Simulation summary

compound & symmetry & functional & volume [Å³ per atom] \\
\hline
ordered Sn₀.₅Ge₂.₅C & P3m1, #156 & DFT (LDA) & 19.1 \\